DFT results

crystal & symmetry & case & method & result \\
\hline
Sc5HfIr6 & Immm & - & DFT-r2SCAN & nearest neighbours (Hf–Ir) 2.77 Å; nearest neighbours (Sc–Ir) 2.78 Å \\
Na9Co2O7 & Pca21 & - & r2SCAN+U & mean Bader charge (Na) 0.85 e; mean Bader charge (Co) 1.21 e; mean Bader charge (O) -1.43 e \\
Ni2IrSi & P4/mmm & - & DFT-r2SCAN & mean interband ε2 from 800 to 2500 nm 51 \\
La₃Ru₄Ge₄ & No. 217 & Ru-99 Moessbauer spectrometry & DFT-r2SCAN & isomer shift against Ru metal (Ru) -0.35 mm/s; quadrupole coupling (Ru) -0.16 mm/s; field gradient Vzz (Ru) -2.04 ×10²¹ V/m²; field gradient's asymmetry (Ru) 0.00 \\
PbAl₂S₄ & No. 66 & - & DFT-r2SCAN & elastic constant (C11) 127 GPa; elastic constant (C12) 20.4 GPa; elastic constant (C13) 23.2 GPa; elastic constant (C22) 54.6 GPa; elastic constant (C23) 21.9 GPa; elastic constant (C33) 68.4 GPa \\
RhIr₂Al₃ & No. 123 & - & DFT-r2SCAN & formation energy -1.08 eV/atom \\
Hf2PdZnGe2 & Pmc21 & - & DFT-r2SCAN & colour CIELAB (L*) 76; colour CIELAB (a*) 1; colour CIELAB (b*) 7; colour CIELAB (C*) 7 \\
Ca3AuIn2 & P4/mmm & - & DFT-r2SCAN & states at the Fermi level per eV per atom of its element (Ca 3d) 0.45; states at the Fermi level per eV per atom of its element (Au 5d) 0.052; states at the Fermi level per eV per atom of its element (In 5s) 0.048; states at the Fermi level per eV per atom of its element (In 5p) 0.58 \\
YAgZnF₆ & No. 163 & - & DFT-r2SCAN & quadrupole coupling size (Zn) 4.30 MHz; highest NQR line (Zn) 1.29 MHz; field gradient Vzz (F) 4.51 ×10²¹ V/m²; field gradient's asymmetry (F) 0.94 \\
BaBe₂(BO₃)₂ & No. 15 & - & DFT-r2SCAN & mean electron effective mass 0.71 m_e \\
C₂₁H₁₀BrClMnNO₄ & No. 2 & - & r2SCAN+rVV10 & electrons per atom (filled shells, C 2p) 2.6; band centre from the valence band top (filled shells, C 2p) -5.27 eV; electrons per atom (filled shells, O 2p) 4.4; band centre from the valence band top (filled shells, O 2p) -5.87 eV; electrons per atom (filled shells, Br 4p) 5.5; band centre from the valence band top (filled shells, Br 4p) -1.26 eV \\
Zr₂VS₄ & No. 12 & - & DFT-HSE06 & theoretical band gap 0.00 eV \\